Crystal & Space group & System & Functional & E$_{surf}$ [J/m²] \\
\hline
(0001) Zr$_{5}$Pb$_{3}$Si surface & P6$_{3}$/mcm & - & r2SCAN meta-GGA & 1.53 \\
Hf4FeC3P2 & P21/m & (10-2) surface & r2SCAN meta-GGA & 1.66 \\
(100) TiMnRuGa surface & F-43m & - & r2SCAN+rVV10 & 2.29 \\
(0001) Na$_{2}$MgSc$_{2}$Te$_{5}$ surface & P3m1 & - & r2SCAN+rVV10 & 0.54 \\